Formula & Symmetry & Theory & Remark & Energy of mixing ΔE_mix (reference states: KVCl6 and KVBr6, both in space group F-43m) [meV per atom] \\
\hline
KVBr5Cl & Imm2 & SCAN & doubtful: it includes the strain energy of another functional's geometry & -5.892 \\